DFT results

Pb adatom on a free-standing 1T-PtS2 monolayer with a nearest-neighbour S divacancy across the layer, one vacancy in the top and one in the bottom face; rev-vdW-DF2 on r2SCAN+rVV10 geometries (remark: not checked against measurements; the empty opening is metastable); permeation barrier across the sheet, referenced to the landing site: 2.14 eV
one Mg atom on a free-standing 1H-WSe2 sheet with a WSe3 vacancy complex cut from the top side, three Se neighbours of the missing W being absent; r2SCAN+rVV10 (remark: not checked against measurements; leaving the opening costs more); out-of-plane diffusion barrier across the sheet from the top side, from the landing site: 0.38 eV; bottom-to-top penetration barrier (E_b) from the as-landed adsorbed state: 0.06 eV
single Sn atom on freestanding pristine monolayer 1H-NbS2; r2SCAN+rVV10 on rev-vdW-DF2 geometries (remark: not checked against measurements; noisy, as this method makes the sheet falsely magnetic); permeation barrier across the sheet, referenced to the landing site: 5.71 eV
one Rh atom on free-standing pristine graphene, at 2% biaxial tension; rev-vdW-DF2 on r2SCAN+rVV10 geometries (remark: not checked against measurements); permeation barrier across the sheet, referenced to the landing site: 8.05 eV
single Rh adatom on free-standing pristine monolayer 1H-MoS2 under 4% biaxial tensile strain; r2SCAN+rVV10 (remark: not checked against measurements); permeation barrier across the sheet, referenced to the landing site: 1.93 eV
one Mo atom on free-standing monolayer 1H-MoS2 with a 21.8° tilt boundary of pentagons and heptagons, with Mo-Mo bonds; RPBE on r2SCAN+rVV10 geometries (remark: not checked against measurements; leaving the opening costs more); permeation barrier across the sheet, referenced to the landing site: 0.67 eV
one Ir atom on free-standing graphene with a single C vacancy, at 4% biaxial tension; rev-vdW-DF2 on r2SCAN+rVV10 geometries (remark: not checked against measurements; leaving the opening costs more); permeation barrier across the sheet, referenced to the landing site: 1.65 eV
one potassium atom on an unsupported 1H-MoS2 monolayer with a pair of sulfur vacancies stacked directly above one another in the two faces; r2SCAN+rVV10 (remark: not checked against measurements); permeation barrier across the sheet, referenced to the landing site: 7.79 eV
one K atom on free-standing monolayer 1H-WSe2 with two Se vacancies, one in each face and as close as they can be; rev-vdW-DF2 on r2SCAN+rVV10 geometries (remark: not checked against measurements; the top is a crossing of two electronic states; the highest hop lies on one face, not in the crossing); permeation barrier across the sheet, referenced to the landing site: 6.36 eV
one tin atom on an unsupported 1H-MoTe2 monolayer with a pair of tellurium vacancies stacked directly above one another in the two faces; HSE06+rVV10 on r2SCAN+rVV10 geometries (remark: not checked against measurements; leaving the opening costs more); permeation barrier across the sheet, referenced to the landing site: 0.41 eV
single Pd atom on freestanding pristine graphene; r2SCAN+rVV10 (remark: not checked against measurements); permeation barrier across the sheet, referenced to the landing site: 10.48 eV
Ag adatom on free-standing graphene with a divacancy having 4 edge C atoms substituted by O; HSE06+rVV10 on r2SCAN+rVV10 geometries (remark: not checked against measurements); permeation barrier across the sheet, referenced to the landing site: 2.06 eV